First-principles data

When Cu1 Ni4 Zr1 (F-43m) is calculated with DFT-PBEsol, the electronic DOS in a window of about ±0.4 eV centered on the Fermi energy is 0.719 states/eV per atom.
When neutral antisite Al on the Mn sublattice in Al8 Mn4 Sc1 (I4/mmm) (simulation box of 26 atoms) is calculated with DFT-HSE06, the electronic DOS in a window of about ±0.4 eV centered on the Fermi energy is 0.269 states/eV per atom.
When Hg substituting for Al in Al2C (P63/mmc) (1 in 36) is calculated with DFT-PBEsol, the electronic DOS in a window of about ±0.4 eV centered on the Fermi energy is 0.092 states/eV per atom.
We ran optB88-vdW on C2 Nb3 P2 Ti1 (P3m1) and found that its electronic DOS in a window of about ±0.4 eV centered on the Fermi energy is 0.291 states/eV per atom.
We ran OFR2 on Ag6 Ba2 In1 (P-3m1) and found that its electronic DOS in a window of about ±0.4 eV centered on the Fermi energy is 0.426 states/eV per atom.
When Ni substituting for Rh in A15 Cr3Rh (Pm-3n) (1 in 8) is calculated with DFT-PBEsol, the electronic DOS in a window of about ±0.4 eV centered on the Fermi energy is 1.391 states/eV per atom.
When Nb on the Pt site in B20 PtAl (P2_13) (site fraction 1/16) is calculated with DFT-r2SCAN, the electronic DOS in a window of about ±0.4 eV centered on the Fermi energy is 0.307 states/eV per atom.
We ran optPBE-vdW on Ga1 Ni4 Sc1 (Cmmm) and found that its electronic DOS in a window of about ±0.4 eV centered on the Fermi energy is 0.682 states/eV per atom.